Calculated properties

At the r²SCAN level, Cu substituting for Nb in A15 Nb3Al in Pm-3n (1 in 24) shows a density of states within about 0.4 eV of the Fermi level of 0.984 states/eV per atom.